Calculations on monoclinic Sn2As2O7 in P21/c, monoclinic with DFT (PBEsol) yield an electron effective mass of 1.17 m₀.
Calculations on hexagonal Ru2B3 (ruthenium boride) in P63/mmc, hexagonal (-1% biaxial strain in the (10-10) plane) with PW91 yield a density of electronic states g(E) within roughly 0.2 eV on either side of the Fermi level of 0.202 states/eV per atom.
Experimentally, unstrained LiBiO3 (Pccn) has an optical gap of 1.8 eV (diffuse reflectance). Calculations on monoclinic LiBiO3 (lithium bismuth oxide) in P21/c, monoclinic (on the lattice of LiNbO3) with hybrid DFT (HSE06) yield a calculated E_gap of 2.13 eV.
With DFT (PBEsol), we obtain for cubic CrTe2 (chromium telluride) in Pa-3, cubic (no spin) a ΔE vs. ferromagnetic start of 707.4 meV per Cr atom.
Calculations on Ag3Cd in Pnnm (+0.5% biaxial strain in the (100) plane) with DFT (PBEsol) yield a density of electronic states g(E) within roughly 0.2 eV on either side of the Fermi level of 0.272 states/eV per atom, an E(ε) − E(0) of 0.344 meV/atom and a mean in-plane stress σ∥ (positive = tensile) of 0.773 GPa.
With EAM (force field), we obtain for cubic intermetallic Fe7Pt in Im-3m, cubic a bulk modulus K of 206 GPa.
Calculations on trigonal LaScAl2O6 (lanthanum scandium aluminum oxide) in P-3m1, trigonal with DFT (PBEsol) yield an electron effective mass of 0.41 m₀.
With rev-vdW-DF2, we obtain for trigonal PbTiCSn in P3m1, trigonal (at 2 GPa) a volume per atom of 20.8 A^3/atom.